Calculated properties

Crystal  Symmetry  System  Method  Remark  Static ε_r  observed
AlGaHgTe3Se  P1, No. 1  -  DFT (r2SCAN)  -  12.8  -
RaTe  Fm-3m, No. 225  -  DFT-PBEsol  -  12.7  -
PbCa3S4  P4/mmm, No. 123  at a pressure of 4 GPa  DFT (r2SCAN)  -  18.0  -
MgLi2GeS2Se2  C2, No. 5  -  DFT-PBEsol  -  7.7  -
CuAuK2Te2  C2/m, No. 12  -  DFT (LDA)  doubtful  10.1  -
CuLi5O4  C2/m, No. 12  -  DFT-PBEsol  doubtful  9.1  -
cubic BaZrO3  Pm-3m  +3% shear strain between [110] and [001]  SG4  -  72.7  unstrained BaZrO3 (perovskite, Pm-3m): static permittivity 43 (298 K)
TiIn2CaO6  R3, No. 146  -  DFT-PBEsol  -  18.0  -
BaSrAl2Ga2O8  P-3  -  r²SCAN+D4  -  13.6  -
CsAlC2S6  R-3  -  DFT (r2SCAN)  -  9.6  -
Zn2Be2TeSe3  Pm, No. 6  -2% equibiaxial strain in (100)  DFT-PBEsol  -  9.3  -
ScLiK2I2Br4  I4/m, No. 87  -1.5% equibiaxial strain in (110)  DFT (r2SCAN)  -  12.7  -